formula  space group  method  result
GaNbO₄ (gallium niobate)  C2/m, #12  PBEsol  arithmetic mean of the Voigt and Reuss shear moduli 63.28 GPa; polycrystalline Young's modulus (Hill) 170.1 GPa; Hill-averaged Poisson ratio 0.344; vL (polycrystal) 7.263 km/s; polycrystalline transverse sound velocity 3.544 km/s
MgZr₃C  Pm3̄m, #221  MACE-MPA-0 (machine-learned potential)  arithmetic mean of the Voigt and Reuss shear moduli 56.34 GPa; polycrystalline Young's modulus (Hill) 144.9 GPa; elastic constant C11 180.4 GPa; elastic constant C12 78.95 GPa; elastic constant C44 60.45 GPa; Hill-averaged Poisson ratio 0.286
Rb₂KTlBr₄  P2/m, #10  MACE-MPA-0 (machine-learned potential)  arithmetic mean of the Voigt and Reuss shear moduli 6.31 GPa; polycrystalline Young's modulus (Hill) 16.27 GPa; Hill-averaged Poisson ratio 0.290; vL (polycrystal) 2.378 km/s; polycrystalline transverse sound velocity 1.294 km/s; elastic Debye temperature θD 125.2 K
NaCuSe  P6̄m2, #187  SevenNet-l3i5 (machine-learned potential)  arithmetic mean of the Voigt and Reuss shear moduli 14.29 GPa; polycrystalline Young's modulus (Hill) 38.37 GPa; elastic constant C11 124.3 GPa; elastic constant C12 72.95 GPa; elastic constant C13 10.82 GPa; elastic constant C33 33.30 GPa
GaAlAsBi  P3m1, #156  r²SCAN  arithmetic mean of the Voigt and Reuss shear moduli 32.64 GPa; polycrystalline Young's modulus (Hill) 82.02 GPa; elastic constant C11 105.6 GPa; elastic constant C12 37.98 GPa; elastic constant C13 24.25 GPa; elastic constant C33 121.0 GPa
IrNiSi4  R-3m  PET-OMAD-S (machine-learned potential)  arithmetic mean of the Voigt and Reuss shear moduli 43.14 GPa; polycrystalline Young's modulus (Hill) 119.1 GPa; elastic constant C11 218.9 GPa; elastic constant C12 141.4 GPa; elastic constant C13 130.8 GPa; elastic constant C33 244.4 GPa
SrSi4O9  P-6c2  rigid-ion Morse (force field)  arithmetic mean of the Voigt and Reuss shear moduli 26.89 GPa; polycrystalline Young's modulus (Hill) 75.09 GPa; elastic constant C11 185.0 GPa; elastic constant C12 60.59 GPa; elastic constant C13 83.37 GPa; elastic constant C33 292.6 GPa
In2GeS  I-42d  PET-OMAD-S+D3(BJ) (machine-learned potential)  arithmetic mean of the Voigt and Reuss shear moduli 18.81 GPa; polycrystalline Young's modulus (Hill) 50.41 GPa; elastic constant C11 65.88 GPa; elastic constant C12 46.52 GPa; elastic constant C13 44.36 GPa; elastic constant C33 71.15 GPa
YGaSi₂  P4/mmm, #123  MACE-MPA-0 (machine-learned potential)  arithmetic mean of the Voigt and Reuss shear moduli 31.75 GPa; polycrystalline Young's modulus (Hill) 84.81 GPa; elastic constant C11 109.0 GPa; elastic constant C12 63.80 GPa; elastic constant C13 72.92 GPa; elastic constant C33 148.7 GPa
HfOsIrAl  F-43m  PET-OMAD-S+D3(BJ) (machine-learned potential)  arithmetic mean of the Voigt and Reuss shear moduli 124.2 GPa; polycrystalline Young's modulus (Hill) 318.3 GPa; elastic constant C11 389.7 GPa; elastic constant C12 169.6 GPa; elastic constant C44 134.6 GPa; Hill-averaged Poisson ratio 0.282
Cd₂Zn₅Te₇  R3m, #160  Stillinger-Weber (force field)  arithmetic mean of the Voigt and Reuss shear moduli 20.54 GPa; polycrystalline Young's modulus (Hill) 54.21 GPa; elastic constant C11 84.48 GPa; elastic constant C12 37.91 GPa; elastic constant C13 32.57 GPa; elastic constant C33 76.19 GPa
Ti4Ni3  P6/mmm  PET-OMat-S (machine-learned potential)  arithmetic mean of the Voigt and Reuss shear moduli 61.09 GPa; polycrystalline Young's modulus (Hill) 159.9 GPa; elastic constant C11 254.5 GPa; elastic constant C12 81.97 GPa; elastic constant C13 89.73 GPa; elastic constant C33 222.8 GPa